Simulation summary

unsupported 6-cation-layer ZrO₂ (1̄11) slab cleaved from the monoclinic P21/c phase, with 2 H2O taken up on each face, doped with 1 Al for Zr and 1 interstitial H per 44 Å² cell, dopants in the outermost cation layer by LDA on r2SCAN+rVV10 geometries (remark: the same calculation in r2SCAN+rVV10 missed its lab check) => segregation energy from the film's middle (negative if favorable) -1.022 eV per Al
sinoite (N₂OSi₂), scandium-on-silicon substitution (Sc(Si)), minimum-energy configuration at every charge state by DFT (r2SCAN) (remark: the supercell may bias an open shell's anisotropy; not checked against measurements) => lowest principal value of the elastic dipole (positive if it expands the crystal) (charge 0) 4.3 eV, middle principal value of the elastic dipole (positive if it expands the crystal) (charge 0) 13.8 eV, highest principal value of the elastic dipole (positive if it expands the crystal) (charge 0) 17.0 eV